Calculated properties

amorphous InGaZnO_x (In/Ga/Zn molar ratio 2/1/2), In atom (bonded to 4 O; 3.48 Å from the defect) at interstitial H (charge -1; as H on metal; nearest metals Zn at 1.6 Å, Ga at 2.9 Å, In at 3.0 Å, Zn at 3.0 Å and In at 3.5 Å) / r2SCAN meta-GGA (remark: such values missed their lab check, which had only other elements; a learned potential made the glass; usually not the lowest form at this charge) / ¹¹⁵In quadrupolar coupling constant C_Q 261 MHz / EFG tensor asymmetry 0.45
low-density a-InGaZnO₄ model with ρ = 5.53 g·cm⁻³, In atom (bonded to 5 O; to 6 O without the defect; 2.65 Å from the defect) at an O vacancy with one H 2.7 Å away (charge -1; as H on metal; the missing O was bonded to 1 Ga and 2 Zn; the metals nearest to the vacant site are Ga at 1.4 Å, Zn at 1.8 Å, Ga at 2.9 Å, Zn at 3.4 Å and Ga at 3.7 Å) / HSE06 on r²SCAN geometries (remark: such values missed their lab check, which had only other elements; a learned potential made the glass; metals trap two of the electrons, and in HSE06 such forms are almost never as stable as charge +1) / ¹¹⁵In quadrupolar coupling constant C_Q -320 MHz
amorphous InGaZnO_x (In/Ga/Zn molar ratio 1/2/1), In atom (bonded to 5 O and 1 H; to 5 O without the defect; 2.00 Å from the defect) at an O vacancy holding one H (charge +1; as H on metal; the missing O was bonded to 1 In and 2 Ga; nearest metals Ga at 1.9 Å, In at 2.1 Å, Ga at 2.4 Å, Zn at 2.8 Å and In at 3.6 Å) / LAK on r²SCAN geometries (remark: such values missed their lab check, which had only other elements; a learned potential made the glass) / ¹¹⁵In quadrupolar coupling constant C_Q -313 MHz
amorphous In-Ga-Zn oxide (In:Ga:Zn = 1:1:2), In atom (with a share of the trapped electrons; neighbours O at 2.11, 2.12 and 2.39 Å; nearest metal Zn at 2.68 Å; 1.38 Å from the defect) at an O vacancy with one H 4.8 Å away (charge -1; as H on metal; the missing O was bonded to 1 In and 2 Zn; the metals nearest to the vacant site are In at 1.4 Å, Zn at 2.0 Å, Zn at 2.5 Å, Zn at 3.1 Å and Zn at 3.3 Å) / LAK on r²SCAN geometries (remark: such values missed their lab check, which had only other elements; a learned potential made the glass; metals trap two of the electrons, and in HSE06 such forms are almost never as stable as charge +1; the sign means little, as η is near 1) / ¹¹⁵In quadrupolar coupling constant C_Q -387 MHz / EFG tensor asymmetry 0.98